{"formula": "monoclinic Ag₂CuSn₂ intermetallic", "sg": "No. 12", "xc": "DFT (PBEsol)", "mean bond length between the Sn site and its 12 nearest neighbours [angstrom]": 3.046}